Computed values

Within HSE06, a pair made of a vacancy on the nitrogen sublattice and a calcium atom occupying an aluminum lattice site in aluminium nitride (charge -1, spin 1/2, about C1 symmetry, nucleus: Al with 4 N at 1.89 to 1.91 Å, 3.02 Å from the atom with the most spin) (remark: the isotropic part lacks core polarization) is found to have a ²⁷Al Fermi contact coupling A<sub>iso</sub> of 13.7 MHz and a ²⁷Al dipolar hyperfine coupling b (A<sub>∥</sub> = a<sub>iso</sub> + 2b) of 1.21 MHz. Within r²SCAN on HSE06 geometries, a bismuth atom occupying an aluminum lattice site in alpha-aluminium oxide (space group R-3c) (charge -1, spin 1/2, about C3 symmetry, nucleus: Al with 6 O at 1.85 to 2.00 Å, 4.65 Å from the atom with the most spin, mean of 3 alike) (remark: the isotropic part lacks core polarization) is found to have a ²⁷Al Fermi contact coupling A<sub>iso</sub> of 8.63 MHz and a ²⁷Al dipolar hyperfine coupling b (A<sub>∥</sub> = a<sub>iso</sub> + 2b) of 0.64 MHz.